Computed values

## 4H-silicon carbide (space group P6<sub>3</sub>mc, #186), Mg replacing Si complexed with Al replacing Si (MgSi–AlSi), lowest-energy configuration for each charge state
DD-r2SCAN results
remark: the spin is unsure; not checked against measurements
lowest principal value of the force dipole tensor at defect charge q = 0 (positive when it dilates the crystal): 14.4 eV
P<sub>2</sub> (q = 0), elastic dipole tensor eigenvalue with P<sub>1</sub> ≤ P<sub>2</sub> ≤ P<sub>3</sub> (positive for expansion): 15.9 eV
maximum eigenvalue of the elastic dipole tensor P<sub>ij</sub> for q = 0 (positive = expansive): 18.3 eV